With r2SCAN+rVV10, we obtain for CdZnSe2 (R3m, No. 160) (T/K = 300) an ω at 50% κph accumulation (100 nm grains) of 48 cm⁻¹ and an ω at 90% κph accumulation (100 nm grains) of 106 cm⁻¹.

Calculations on CaAu2F8 (P4/mcc, No. 124) (T/K = 300) with r2SCAN yield an ω at 50% κph accumulation (100 nm grains) of 38 cm⁻¹ and an ω at 90% κph accumulation (100 nm grains) of 216 cm⁻¹.

With r2SCAN+rVV10, we obtain for orthorhombic SiP2 (Pbam) (at 300 K) an ω at 50% κph accumulation (100 nm grains) of 112 cm⁻¹ and an ω at 90% κph accumulation (100 nm grains) of 210 cm⁻¹.

Calculations on Ba3MnSn2O9 (P-3m1, No. 164) (T/K = 300) with r2SCAN+U yield an ω at 50% κph accumulation (100 nm grains) of 88 cm⁻¹ and an ω at 90% κph accumulation (100 nm grains) of 241 cm⁻¹.

Calculations on YNbRh2Bi2 (Pmn21, No. 31) (T/K = 300) with r2SCAN yield an ω at 50% κph accumulation (100 nm grains) of 56 cm⁻¹ and an ω at 90% κph accumulation (100 nm grains) of 101 cm⁻¹.

Calculations on BaZnBe2(BO3)2F2 (P-3, No. 147) (T/K = 300) with r2SCAN yield an ω at 50% κph accumulation (100 nm grains) of 114 cm⁻¹ and an ω at 90% κph accumulation (100 nm grains) of 561 cm⁻¹.

Calculations on SnGeO3 (R-3) (at 600 K) with r2SCAN+rVV10 yield an ω at 50% κph accumulation (100 nm grains) of 65 cm⁻¹ and an ω at 90% κph accumulation (100 nm grains) of 221 cm⁻¹.

With r2SCAN+rVV10, we obtain for Ba3B2S6 (C2/c, No. 15) (T/K = 300) an ω at 50% κph accumulation (100 nm grains) of 48 cm⁻¹ and an ω at 90% κph accumulation (100 nm grains) of 99 cm⁻¹.